First-principles data

Q: What does PBEsol on HSE06 geometries give for the Ta_Al defect in corundum (aluminium oxide) (charge 0, spin 1, about C3 symmetry, nucleus: Al with 6 O at 1.84 to 1.97 Å, 2.85 Å from the atom with the most spin, mean of 3 alike)?
A: The ²⁷Al C_Q is -2.09 MHz and the Voronoi spin population of the atom is 0.009 electrons.

Q: What does r²SCAN on HSE06 geometries give for the O_N–O_N center in wurtzite aluminium nitride (charge -1, spin 1/2, about C1 symmetry, nucleus: Al with 4 N at 1.87 to 1.90 Å, 3.2 Å from the atom with the most spin) (remark: this charge is never the stable one)?
A: The ²⁷Al C_Q is 2.10 MHz and the Voronoi spin population of the atom is 0.010 electrons.